Computed values

At the r2SCAN with half a core hole level, an O atom (neighbours Ga at 1.91 Å (which has 5 O), Zn at 1.99 Å (4 O), In at 2.01 Å (5 O)) in amorphous InGaZnO4 (defect-free, quenched sample 2, 1 eV broadening, energy scale calibrated to ZnO's measured peak) (remark: such values missed their lab check; a learned potential made the glass) shows a photon energy at which the O K-edge absorption cross section first reaches 0.25 Mb of 531.31 eV, an intensity-weighted mean energy of the O K-edge absorption (528–548 eV) of 538.59 eV, an O K-edge NEXAFS peak position (1st of 2) of 536.0 eV and an energy position of oxygen K-edge XANES peak 2 of 2 of 542.8 eV.
According to LAK + Landauer transport, the Σ17 (223)[1-10] symmetric tilt grain boundary in bcc Ta (remark: the same calculation in r2SCAN missed its lab check; may depend on the cell's size) has a specific resistance of 0.644 fΩ m², a mean electron reflection probability of 51.3 % and a Landauer–Büttiker conductance per unit area of 0.7972 ×10¹⁵ S/m².
According to r2SCAN+rVV10, a free-standing (011) slab of monoclinic (P21/c) HfO2 with 8 cation layers (uncovered surfaces, 2×1 periodic cell) (remark: this method missed its lab check) has a (d_1,2 − d_bulk)/d_bulk for cation planes numbered from the surface (mean over both sides of the slab) of -17.8 %, a (d_2,3 − d_bulk)/d_bulk for cation planes numbered from the surface (mean over both sides of the slab) of 6.2 %, a (d_3,4 − d_bulk)/d_bulk for cation planes numbered from the surface (mean over both sides of the slab) of -3.4 % and a (d_4,5 − d_bulk)/d_bulk for cation planes numbered from the surface (mean over both sides of the slab) of 1.8 %.
According to rev-vdW-DF2, an ordered monolayer of the alkyne C14H26 (R-C≡CH → RCC* + ½ H2, R = dodecyl) on Co(0001) (clean surface) (grafting density 5.44 molecules/nm², 2 per simulation cell) (remark: this kind of calculation missed its lab check; such changes were mostly too negative) has a work function change upon coating of -1.46 eV.
At the HSE06 on r2SCAN geometries level, S_Te at the (111) intrinsic stacking fault in cadmium telluride in F-43m, no. 216 (defect charge of 0) (remark: not checked against measurements) shows a segregation energy at the site closest to the fault plane (negative = bound) of -0.002 eV and a minimum segregation energy among sites near the fault, negative if attractive of -0.003 eV.
According to scalar-relativistic LDA, the neon–arsenic neutral-atom pair in isolation (lowest-energy state found, with respect to the isolated atoms) (remark: not checked against measurements) has an interaction energy at a separation of 0.15 Å of 10958.0 eV, an interaction energy at a separation of 0.2 Å of 6319.0 eV, an interaction energy at a separation of 0.25 Å of 4040.4 eV, an interaction energy at a separation of 0.3 Å of 2653.9 eV, an interaction energy at a separation of 0.35 Å of 1798.0 eV and an interaction energy at a separation of 0.4 Å of 1256.6 eV.
At the r2SCAN+rVV10 on rescaled rev-vdW-DF2 geometries level, P substituting for one Mo atom at a depth of 1.1 Å in Si-terminated tetragonal MoSi2(112) (structural relaxation displaces phosphorus from the site) (remark: the same calculation in rev-vdW-DF2 missed its lab check on pure metals) shows a ΔE for host + PH3(g) → host with P in place of one Mo + 3/2 H2(g) + Mo(s) of 2.41 eV and a segregation energy relative to the equivalent site 5.0 Å below the surface (negative if this site is favored) of -2.61 eV.
According to ωB97M-V//ωB97X-D3(BJ), gaseous WF6(NMe3) (name: hexafluoro(trimethylamine)tungsten) has a cation total energy change from the neutral's equilibrium geometry to its own (a weakly bound complex of fragments) of -3.10 eV and an energy change of the anion on relaxation from the neutral geometry (anion consists of weakly bound fragments) of -0.81 eV.
At the B2GP-PLYP-D3(BJ)//ωB97X-D3(BJ) level, gaseous Ru(C4H6) (name: (butadiene)ruthenium) shows a ΔE_elec(triplet − singlet) of 0.55 eV.
At the DFT-r2SCAN level, the O vacancy complexed with the Y vacancy in cubic yttrium(III) oxide (charge -1, on the Y site with 6 O at 2.25 to 2.33 Å, atom: Y with 5 O at 2.14 to 2.28 Å, 2.5 Å from the defect) shows a ground-state Bader charge of Y of 2.16 e and an Y Bader charge variation ΔQ with respect to the perfect lattice of -0.04 e.
According to DFT-r2SCAN, Fe on Al's site in Al3Sc in Pm-3m has an Ω_rel (supercell size: 216 sites) of -3.2 Å³, a distance from the point-defect atom to the closest aluminum atom of 2.80 Å, a Bader charge of the Fe defect atom of -0.71 e and a m_loc(Fe defect), sign relative to the total moment of the cell of 2.50 μ_B.
According to PBEsol ΔSCF on r2SCAN+rVV10 geometries, a Ge atom (bonded to 2 H, and to O of the surface) of intact adsorbed GeH2 on surface-hydroxylated (0001) α-Al2O3 (areal density of bridging OH = 15.3 nm⁻²) (adsorbed at an areal density of 0.73/nm²) (remark: not checked against measurements; a 3p hole stands in for the 3d one) has a Ge 3d5/2 binding energy shift relative to Ge bonded to 2 H in gas-phase GeH2 of -3.57 eV.
At the r2SCAN with semicore states level, an In atom (bonded to 6 O at 2.11 to 2.39 Å) in amorphous InGaZnO_x (In/Ga/Zn molar ratio 3/1/1) (pristine, quenched model 4) (remark: such values missed their lab check, which had only other elements; a learned potential made the glass) shows an indium-115 quadrupolar coupling C_Q of 258 MHz.
According to rev-vdW-DF2, HF adsorbed on the clean Ru(10-10) surface (molecular adsorbate, areal density 1.09 nm⁻²) (remark: the same calculation in r2SCAN+rVV10 missed its lab check) has an adsorption energy (negative if bound) of -0.35 eV.
According to transition-state theory on r2SCAN+rVV10, one triplet O2 molecule in fluorosilicate glass (SiOF) with 7% F (modelled as Si36F8O68) (at one cell's bottleneck, in a ring of 9 Si and 9 O atoms, centred 1.72 Å from the nearest atom of the undisturbed glass, closest contact O to F 2.45 Å) (remark: not checked against measurements; the glass is a bond-switching model; the search can miss sites where the gas takes an electron or reacts; uncertain by an order of magnitude or more; a real film may be far more permeable) has a log₁₀ gas permeability in mol·m/(m²·s·Pa), that cell, dilute limit, 25 °C of -27.5, a log₁₀ gas permeability in mol·m/(m²·s·Pa), that cell, dilute limit, 200 °C of -22.9, a log₁₀ gas permeability in mol·m/(m²·s·Pa), that cell, dilute limit, 400 °C of -20.5 and a log₁₀ gas permeability in mol·m/(m²·s·Pa), that cell, dilute limit, 900 °C of -17.9.
At the PBE0-D3(BJ)//ωB97X-D3(BJ) level, electron-impact ion-pair formation from gas-phase SnFCl giving SnF⁺ and Cl⁻ (remark: not checked against measurements) shows a thermochemical threshold at 0 K of 7.79 eV.